Computed values

[LAK on r2SCAN geometries] amorphous oxide of In and Ga in the atomic ratio 1:2, O atom (bonded to 1 In and 2 Ga; 2.84 Å from the defect) at interstitial H (charge -1; as H on metal; nearest metals In at 1.7 Å, In at 2.3 Å, Ga at 3.0 Å, In at 3.1 Å and Ga at 3.1 Å) (remark: such values missed their lab check; a learned potential made the glass; usually not the lowest form at this charge): C_Q(¹⁷O) = 4.86 MHz
[HSE06 on r2SCAN geometries] amorphous In-Ga-Zn oxide (In:Ga:Zn = 1:2:1), O atom (bonded to 1 In, 1 Ga and 1 Zn; 2.40 Å from the defect) at interstitial H (charge +1; as a hydroxyl; nearest metals In at 2.6 Å, Zn at 2.7 Å, In at 2.8 Å, Zn at 2.9 Å and In at 3.0 Å) (remark: such values missed their lab check; a learned potential made the glass; the sign means little, as η is near 1): C_Q(¹⁷O) = -3.55 MHz
[r2SCAN with semicore states] amorphous phase of In-Ga-Zn-O with 3:2:1 cation stoichiometry, O atom (bonded to 2 In and 2 Ga at 1.87 to 2.46 Å), pristine, quenched model 3 (remark: such values missed their lab check; a learned potential made the glass; the sign means little, as η is near 1): C_Q(¹⁷O) = 3.41 MHz
[r²SCAN] amorphous oxide of Ga and Zn in the atomic ratio 2:1, O atom (bonded to 2 Ga and 2 Zn; 2.21 Å from the defect) at an O vacancy (charge +2; the missing O was bonded to 2 Ga and 2 Zn; nearest metals Ga at 2.1 Å, Ga at 2.3 Å, Zn at 2.4 Å, Zn at 2.7 Å and Ga at 3.6 Å) (remark: such values missed their lab check; a learned potential made the glass): C_Q(¹⁷O) = -3.63 MHz, EFG tensor asymmetry = 0.73
[LAK on r2SCAN geometries] amorphous phase of In-Ga-Zn-O with 4:1:1 cation stoichiometry, O atom (of a hydroxyl; neighbours Zn at 2.07 Å (which has 5 O), In at 2.25 Å (6 O), In at 2.31 Å (6 O); H at 0.969 Å; 0.97 Å from the defect) at interstitial H (charge -1; as a hydroxyl; nearest metals Zn at 2.4 Å, In at 2.5 Å, Zn at 2.7 Å, In at 2.8 Å and In at 3.0 Å) (remark: such values missed their lab check; a learned potential made the glass; it may ionize in a larger cell; metals trap two of the electrons, and in HSE06 such forms are almost never as stable as charge +1): C_Q(¹⁷O) = -6.89 MHz, EFG tensor asymmetry = 0.22
[LAK on r2SCAN geometries] amorphous phase of In-Ga-Zn-O with 1:3:6 cation stoichiometry, O atom (bonded to 1 Ga and 2 Zn at 1.85 to 1.92 Å) (the lower in coupling of 2 such), pristine, quenched model 6 (remark: such values missed their lab check; a learned potential made the glass): C_Q(¹⁷O) = 5.08 MHz
[r²SCAN] amorphous oxide of In and Zn in the atomic ratio 5:1, O atom (bonded to 4 In; 3.22 Å from the defect) at interstitial H (charge -1; as a hydroxyl; nearest metals Zn at 2.4 Å, Zn at 2.4 Å, Zn at 2.5 Å, In at 2.5 Å and In at 3.1 Å) (remark: such values missed their lab check; a learned potential made the glass; metals trap two of the electrons, and in HSE06 such forms are almost never as stable as charge +1; includes a lasting rearrangement of the glass): C_Q(¹⁷O) = 1.39 MHz, EFG tensor asymmetry = 0.49
[LAK on r2SCAN geometries] amorphous In-Ga oxide (In:Ga = 1:5), O atom (bonded to 3 Ga at 1.81 to 1.95 Å), defect-free, quenched sample 3 (remark: such values missed their lab check; a learned potential made the glass): C_Q(¹⁷O) = 5.35 MHz
[LAK on r2SCAN geometries] melt-quenched amorphous InGaZnO4 (quench rate 3 K/ps), O atom (bonded to 2 In, 1 Ga and 1 Zn at 1.88 to 2.25 Å), pristine, quenched model 6 (remark: such values missed their lab check; a learned potential made the glass): C_Q(¹⁷O) = -2.34 MHz
[HSE06 on r2SCAN geometries] amorphous oxide of In and Zn in the atomic ratio 1:3, O atom (neighbours Zn at 1.91 Å (which has 3 O), Zn at 1.98 Å (4 O), Zn at 2.10 Å (4 O), In at 2.36 Å (5 O); 2.61 Å from the defect) at an O vacancy (charge 0; the missing O was bonded to 2 In and 2 Zn; nearest metals Zn at 1.8 Å, In at 2.2 Å, In at 2.2 Å, Zn at 2.4 Å and Zn at 3.1 Å) (remark: such values missed their lab check; a learned potential made the glass; it may ionize in a larger cell): C_Q(¹⁷O) = -2.17 MHz, EFG tensor asymmetry = 0.56
[HSE06 on r2SCAN geometries] amorphous oxide of In and Ga in the atomic ratio 3:1, O atom (bonded to 2 In and 1 Ga; 2.50 Å from the defect) at interstitial H (charge -1; as a hydroxyl; nearest metals In at 2.5 Å, Ga at 2.7 Å, In at 2.8 Å, In at 2.8 Å and In at 3.1 Å) (remark: such values missed their lab check; a learned potential made the glass; metals trap two of the electrons, and in HSE06 such forms are almost never as stable as charge +1): C_Q(¹⁷O) = 4.34 MHz
[LAK on r2SCAN geometries] amorphous In-Ga-Zn oxide (In:Ga:Zn = 2:1:3), O atom (bonded to 1 In, 1 Ga and 2 Zn; 2.71 Å from the defect) at an O vacancy holding two H (charge +2; as one H on metal and a hydroxyl; the missing O was bonded to 3 In and 1 Zn; nearest metals In at 2.0 Å, Zn at 2.3 Å, In at 2.4 Å, In at 2.8 Å and Zn at 2.8 Å) (remark: such values missed their lab check; a learned potential made the glass): C_Q(¹⁷O) = 2.21 MHz
[LAK on r2SCAN geometries] amorphous oxide of In and Zn in the atomic ratio 2:1, O atom (bonded to 3 In and 1 Zn at 1.99 to 2.31 Å), pristine, quenched model 8 (remark: such values missed their lab check; a learned potential made the glass; the sign means little, as η is near 1): C_Q(¹⁷O) = 2.40 MHz
[r2SCAN with semicore states] amorphous In-Ga-Zn oxide (In:Ga:Zn = 2:1:1), O atom (bonded to 2 In and 2 Zn at 1.99 to 2.21 Å), defect-free, quenched sample 8 (remark: such values missed their lab check; a learned potential made the glass): C_Q(¹⁷O) = -2.21 MHz
[LAK on r2SCAN geometries] amorphous In-Zn oxide (In:Zn = 1:5), O atom (bonded to 4 Zn; 2.93 Å from the defect) at an O vacancy holding two H (charge +2; as one H on metal and a hydroxyl; the missing O was bonded to 4 Zn; nearest metals Zn at 1.7 Å, Zn at 2.0 Å, Zn at 2.2 Å, Zn at 2.6 Å and In at 3.1 Å) (remark: such values missed their lab check; a learned potential made the glass; includes a lasting rearrangement of the glass; the sign means little, as η is near 1): C_Q(¹⁷O) = 1.99 MHz
[LAK on r2SCAN geometries] amorphous oxide of In and Zn in the atomic ratio 1:2, O atom (bonded to 1 In and 3 Zn; 3.15 Å from the defect) at an O vacancy (charge 0; the missing O was bonded to 4 Zn; nearest metals Zn at 1.6 Å, Zn at 1.7 Å, Zn at 1.8 Å, Zn at 2.4 Å and Zn at 3.4 Å) (remark: such values missed their lab check; a learned potential made the glass; the sign means little, as η is near 1): C_Q(¹⁷O) = -1.38 MHz
[LAK on r2SCAN geometries] amorphous oxide of Ga and Zn in the atomic ratio 5:1, O atom (bonded to 2 Ga and 2 Zn; 3.95 Å from the defect) at interstitial H (charge -1; as a hydroxyl; nearest metals Ga at 2.3 Å, Zn at 2.4 Å, Ga at 2.6 Å, Ga at 3.1 Å and Zn at 3.2 Å) (remark: such values missed their lab check; a learned potential made the glass; metals trap two of the electrons): C_Q(¹⁷O) = -3.22 MHz
[HSE06 on r2SCAN geometries] amorphous oxide of Ga and Zn in the atomic ratio 1:2, O atom (bonded to 4 Zn; 2.71 Å from the defect) at an O vacancy holding two H (charge +2; as one H on metal and a hydroxyl; the missing O was bonded to 1 Ga and 3 Zn; nearest metals Ga at 1.7 Å, Zn at 2.3 Å, Zn at 2.8 Å, Zn at 3.0 Å and Zn at 3.4 Å) (remark: such values missed their lab check; a learned potential made the glass; the sign means little, as η is near 1): C_Q(¹⁷O) = 1.17 MHz
[r2SCAN with semicore states] amorphous phase of In-Ga-Zn-O with 1:4:1 cation stoichiometry, O atom (bonded to 2 Ga and 1 Zn at 1.88 to 1.94 Å), pristine, quenched model 4 (remark: such values missed their lab check; a learned potential made the glass; the sign means little, as η is near 1): C_Q(¹⁷O) = 3.30 MHz
[LAK on r2SCAN geometries] amorphous oxide of In and Ga in the atomic ratio 2:1, O atom (bonded to 2 In and 2 Ga; 2.80 Å from the defect) at an O vacancy with one H 4.4 Å away (charge +1; as H on metal; the missing O was bonded to 1 In and 2 Ga; the metals nearest to the vacant site are Ga at 2.1 Å, Ga at 2.5 Å, In at 2.7 Å, In at 3.1 Å and Ga at 3.2 Å) (remark: such values missed their lab check; a learned potential made the glass): C_Q(¹⁷O) = -1.47 MHz
[LAK on r2SCAN geometries] amorphous Ga2O3, O atom (bonded to 3 Ga; 2.82 Å from the defect) at an O vacancy holding one H (charge +1; as H on metal; the missing O was bonded to 3 Ga; nearest metals Ga at 1.7 Å, Ga at 1.9 Å, Ga at 2.8 Å, Ga at 2.9 Å and Ga at 3.2 Å) (remark: such values missed their lab check; a learned potential made the glass): C_Q(¹⁷O) = 3.97 MHz
[LAK on r2SCAN geometries] amorphous oxide of Ga and Zn in the atomic ratio 1:1, O atom (bonded to 1 Ga and 2 Zn; 2.98 Å from the defect) at an O vacancy with one H 2.2 Å away (charge -1; as H on metal; the missing O was bonded to 1 Ga and 3 Zn; the metals nearest to the vacant site are Zn at 1.5 Å, Zn at 1.9 Å, Zn at 2.1 Å, Ga at 2.3 Å and Ga at 3.4 Å) (remark: such values missed their lab check; a learned potential made the glass; the structure isn't a minimum in HSE06; metals trap two of the electrons): C_Q(¹⁷O) = 4.26 MHz
[r²SCAN] amorphous phase of In-Ga-Zn-O with 10:1:1 cation stoichiometry, O atom (bonded to 2 In and 1 Ga; 3.01 Å from the defect) at an O vacancy (charge +2; the missing O was bonded to 4 In; nearest metals In at 2.3 Å, In at 2.5 Å, In at 2.5 Å, In at 3.1 Å and In at 3.6 Å) (remark: such values missed their lab check; a learned potential made the glass): C_Q(¹⁷O) = 4.18 MHz, EFG tensor asymmetry = 0.76
[HSE06 on r2SCAN geometries] amorphous phase of In-Ga-Zn-O with 5:1:3 cation stoichiometry, O atom (bonded to 1 In and 3 Zn; 3.92 Å from the defect) at interstitial H (charge -1; as a hydroxyl; nearest metals Zn at 2.6 Å, In at 2.6 Å, Ga at 2.6 Å, Zn at 2.6 Å and Ga at 2.7 Å) (remark: such values missed their lab check; a learned potential made the glass; it may ionize in a larger cell; metals trap two of the electrons, and in HSE06 such forms are almost never as stable as charge +1; includes a lasting rearrangement of the glass): C_Q(¹⁷O) = 3.19 MHz